First-principles data

formula; case; method; remark; Ta 4f7/2 CLS relative to the substrate component [eV]
bare cubic TaN(100), distorted; "surface Ta atom (bonded to 5 N, and to O of the adsorbate; 0.5 Å below the adsorbate-free surface's top heavy atom; one of 2 alike) beside intact adsorbed O2, coverage 0.65 per nm²"; PBEsol ΔSCF on r²SCAN+rVV10 geometries; "its lab check passed, but had no case like this; the thin slab distorts; the surface is metastable, as it has a lower form; the slab is probably too thin, so it may be 0.4 eV off; at best metastable, as a reacted form is lower"; -0.18